Simulation summary

At the GGA-PBEsol level, ZrHfSr2O6 in P4/m shows a hole mass (harmonic mean over directions) of 1.217 m_e, a shear modulus (Hill average) of 99.56 GPa, a Young's modulus (Hill average) of 247.3 GPa, a highest zone-centre vibration of the computed cell of 779.9 cm⁻¹, a median energy of the optical transitions of 8.224 eV and a Poisson's ratio (Hill average) of 0.242.
At the WC level, Y2RuNi in Fm-3m shows a calculated band gap of 0.00 eV.
At the r2SCAN meta-GGA level, a hafnium dopant on a niobium site (6-fold site) in Nb3Si2 in P4/mbm (1 out of 18) shows a lattice constant a of 6.739 Å, a lattice constant c of 3.519 Å, a mean distance from the doped site to its 6 nearest neighbours of 2.687 Å and a change in volume per atom of 0.625 %.
According to MACE-MPA-0 (machine-learned potential), TaVCo in Ima2 has a shear modulus (Hill average) of 57.11 GPa, a Young's modulus (Hill average) of 154.8 GPa, a highest zone-centre vibration of the computed cell of 234.1 cm⁻¹, an energy of mixing from Ta2Co and V2Co in the I4/mcm structure of 4.844 meV/atom, a Poisson's ratio (Hill average) of 0.355 and a longitudinal speed of sound in a polycrystal of 4.740 km/s.
According to HISS, the (100) surface plane of RhZrMg2 in I4/mmm (10.7 Å slab) (remark: doubtful: it includes the strain energy of another functional's geometry) has a surface energy of 1.35 J/m².
According to r2SCAN meta-GGA, a magnesium dopant on an aluminum site in Al2Ga3InP6 in C222 (1 out of 4) has a lattice constant a of 5.559 Å, a lattice constant b of 16.77 Å, a lattice constant c of 5.535 Å, a mean distance from the doped site to its 4 nearest neighbours of 2.498 Å and a change in volume per atom of 1.416 %.
At the HSE06 hybrid DFT level, a gold dopant on a cadmium site (site 1 of 2) in Cd3BeTe4 in I-42m (1 out of 15) (remark: doubtful) shows a net spin moment of the cell of 1 μB.
At the WC level, the (100) surface plane of Pd2CaPAs in I4mm (8.4 Å slab) shows a work function of 3.88 eV.
According to HSE06 hybrid DFT, N substituting for O (site 8 of 8) in MgZn3W4O16 in P2 (1 in 32) has a calculated widest gap near the Fermi level of 2.167 eV, a calculated gap between filled and empty levels of 2.167 eV, a net spin moment of the cell of 1 μB and a largest spin moment on one atom of 0.649 μB.
According to HSE06 hybrid DFT, the (11-20) surface plane of InZnF6 in R-3 (5.3 Å slab) has a calculated band gap of 0.00 eV.
According to r2SCAN+rVV10, a palladium dopant on a calcium site in CaF2 in Fm-3m (1 out of 8) has a substitution energy of 9.20 eV.
At the HSE06 hybrid DFT level, a copper dopant on a magnesium site in MgCaS2O8 in P-3m1 (1 out of 6) (remark: doubtful: it includes the strain energy of another functional's geometry) shows a substitution energy of 5.56 eV.
According to r2SCAN meta-GGA, La substituting for Y in CaYIn6 in P4/mmm (1 in 4) has a lattice constant a of 4.670 Å, a lattice constant c of 9.322 Å, a mean distance from the doped site to its 12 nearest neighbours of 3.344 Å and a change in volume per atom of 1.324 %.
According to MACE-MPA-0 (machine-learned potential), Ta2ScLaO8 in P2 has an energy of formation of -3.36 eV per atom.
At the r2SCAN meta-GGA level, the (0001) surface of Ti4In3 in P63/m (11.8 Å film) shows a density of states within about 0.2 eV of the Fermi level of 1.151 states/eV per atom.
According to r2SCAN+SOC, a neutral Ga interstitial in Sr2AgGa3Ge4 in P-4m2 (30-atom cell, from the pure elements) (remark: doubtful: it includes the strain energy of another functional's geometry) has a defect formation energy of 1.70 eV.
According to MACE-MPA-0 (machine-learned potential), the (100) surface plane of CrHoO4 in I4_1/amd (10.7 Å slab) has a surface energy of 0.55 J/m².
According to TM, Ta2MoAl8Ni in P3m1 (remark: doubtful: it includes the strain energy of another functional's geometry) has an energy of formation of -0.27 eV per atom.
At the r2SCAN meta-GGA level, a nanosheet of SnTiSSe3 in Pm (1L) shows a calculated band gap of 0.00 eV.
At the HSE06 hybrid DFT level, the (010) surface of Sc2Te3 in P21/m (4.1 Å film) shows a mean distance to the nearest neighbour of 2.767 Å, a distance between the film's outermost nuclei of 3.349 Å and a shortest distance between two atoms of 2.711 Å.
According to r2SCAN+rVV10, the (100) surface plane of Zn4AgNi in C2/m (12.9 Å slab) has a work function of 3.77 eV.
At the r2SCAN meta-GGA level, the (010) surface of TiSiGe in Fdd2 (8.6 Å film) shows a density of states within about 0.2 eV of the Fermi level of 0.677 states/eV per atom.
At the GGA-PBEsol level, a neutral missing silicon atom (site 3 of 3) in ordered Si0.5Ge0.125Sn0.375 in Pmm2 (32-atom supercell, referenced to the pure elements) shows a defect formation energy of 1.46 eV.
At the optB88-vdW level, Ga substituting for Al in ZrCuAl2 in P4/mmm (1 in 16) shows a density of states within about 0.4 eV of the Fermi level of 0.409 states/eV per atom.
At the HSE06 hybrid DFT level, Ga3PAs2 in Cc shows a volume of 22.0 Å³ per atom.
According to HSE12s, the (100) surface plane of stannite CdCu2GeS4 (13.6 Å slab) has an electron affinity of 5.07 eV.
At the HSE06 hybrid DFT level, MoTa2Si2 in P4/mbm shows a calculated band gap of 0.00 eV.
According to HSE06+D3(BJ), ordered BiI2.5Br0.5 in P1 has a hole mass (harmonic mean over directions) of 0.799 m_e, a shear modulus (Hill average) of 8.06 GPa, a Young's modulus (Hill average) of 20.42 GPa, a highest zone-centre vibration of the computed cell of 150.0 cm⁻¹, an energy of mixing from BiBr3 and BiI3 in the R-3 structure of 3.855 meV/atom and a Poisson's ratio (Hill average) of 0.267.
At the HSE06 hybrid DFT level, Sb substituting for Al (12-fold site) in Fe5Al8 in I-43m (1 in 16) (remark: doubtful: it includes the strain energy of another functional's geometry) shows a substitution energy of 1.69 eV.
According to HSE06 hybrid DFT, Sc3Hf2N4 in C2/m has a density of states within about 0.4 eV of the Fermi level of 0.254 states/eV per atom.
According to HSE12s, the (100) surface plane of CuNiRhTa in I-4m2 (5.7 Å slab) has a calculated band gap of 0.00 eV.
According to DFT-LDA, the (11-20) surface of SrMg2As2 in P-3m1 (4.4 Å film) has an ionization potential of 4.54 eV.